DFT results

1. hydroxylated wurtzite ZnO(10-10) (OH_t 3.0 nm⁻², OH_br 3.0 nm⁻², H2O 3.0 nm⁻²), B atom (in BCl2; bonded to 2 Cl, and to 2 O of the surface) of the adsorbed product of the step O-H* + BCl3 → O-BCl2* + HCl, surface coverage 0.75 nm⁻²: r2SCAN on r2SCAN+rVV10 geometries (remark: the product may have lower forms) initial-state Bader charge of B (no core hole) 2.23 e, net Bader charge of the core-ionized boron atom, core-hole charge included 1.33 e, Bader electron gain ΔN of the adsorbate in response to core ionization (overestimates the transferred charge) 0.80
2. h-BN (P63/mmc), complex of an interstitial hydrogen atom and beryllium replacing boron, experimental lattice constants, q = 0: r2SCAN q_Bader(B) averaged over 3 atoms 3.1 Å from the defect center 2.22 e, q_Bader(N) averaged over 2 atoms 3.6 Å from the defect center -2.22 e